{"compound": "In3GaAlAs5", "space_group": "R3m, No. 160", "method": "PET-OMAD-S (machine-learned potential)", "formation energy per atom [eV/atom]": -0.24}
{"compound": "IrCo2Al2Ga", "space_group": "I4/mmm, No. 139", "method": "DFT-LDA", "calculated energy gap [eV]": 0.00}
{"compound": "La3LuS4F4", "space_group": "Imm2, No. 44", "method": "r²SCAN", "mean electronic dielectric constant ε∞": 5.267, "static refractive index n(0) averaged over directions": 2.295}
{"compound": "CuGeSiP3", "space_group": "Cm, No. 8", "method": "PET-OMAD-S (machine-learned potential)", "incompressibility [GPa]": 94}
{"compound": "WPt2Ni", "space_group": "I4/mmm, No. 139", "system": "cell parameters taken from WRu2Ni", "method": "HSE", "remark": "without LO-TO splitting", "highest-frequency Γ mode without LO–TO splitting [cm^-1]": 260}
{"compound": "Sr3AsBi", "space_group": "Pmmn", "method": "SevenNet-0 (machine-learned potential)", "formation energy per atom [eV/atom]": -1.04}
{"compound": "Ag2PbSnS2Se2", "space_group": "C2, No. 5", "method": "GGA-PBEsol", "harmonic average of the effective mass of holes over crystal directions [mₑ]": 0.568, "G_VRH [GPa]": 10.67, "VRH-averaged elastic modulus E [GPa]": 29.02, "max. Γ phonon freq. (computed cell) [cm^-1]": 331.5, "νH": 0.360, "vL (polycrystal) [km/s]": 2.757}
{"compound": "AgGaTe2", "space_group": "I-42d", "system": "+3% biaxial strain in the (110) plane", "method": "DFT-LDA", "remark": "doubtful: the gap is so narrow that the bands may be crossed or inverted", "calculated energy gap [eV]": 0.14, "experiment": "unstrained AgGaTe2 (chalcopyrite, I-42d): band gap = 1.32 eV (direct)"}